[r2SCAN+rVV10] beryllium antimonide Be₃Sb₂ [P4₂/nmc]: formation energy from the elements = 0.2 eV per atom
[optB86b-vdW] thallium silver selenide TlAgSe [P2₁/m]: formation energy from the elements = -0.2 eV per atom; vs measured: TlAgSe (phase not stated): formation enthalpy = -74.3 kJ/mol (298 K, EMF)
[r²SCAN] potassium ruthenium iridium oxide KRuIrO₆ [P312]: formation energy from the elements = -1.1 eV per atom
[PBE] SbOF [Cmcm]: formation energy from the elements = -1.7 eV per atom
[r2SCAN+rVV10] potassium beryllium antimonide KBeSb [P6₃/mmc]: formation energy from the elements = -0.4 eV per atom
[r²SCAN] potassium antimonide K₈Sb [I4/mmm]: formation energy from the elements = -0.1 eV per atom
[r2SCAN+U] manganese iridium fluoride MnIrF₆ [P1̄]: formation energy from the elements = -2.2 eV per atom
[HSEsol] Cs₂Zn₃TeS₃ [P2₁/c]: formation energy from the elements = -1.0 eV per atom
[r²SCAN] barium thorium oxide BaThO₃ [I4/mcm]: formation energy from the elements = -3.6 eV per atom
[r²SCAN] intermetallic TiCuSn [P6₃/mmc]: formation energy from the elements = -0.2 eV per atom
[r²SCAN] Mg3Rh [C2/m]: formation energy from the elements = -0.3 eV per atom
[r²SCAN] Ti₅W₃B₄N₄ [Pmm2]: formation energy from the elements = -1.2 eV per atom